DFT results

TiFeCoGe (space group P4/nmm), no spin by DFT (r2SCAN) -> mean atomic volume 11.9 Å³ per atom
CsCo₃S₄ (space group Ima2) by DFT (r2SCAN) -> mean atomic volume 26.2 Å³ per atom
NaCaNi₄As₄ (space group P4/nmm) by r²SCAN+rVV10 -> mean atomic volume 16.0 Å³ per atom
Ta₃V₂Os₃ (space group Pmm2) by DFT (r2SCAN) -> mean atomic volume 15.4 Å³ per atom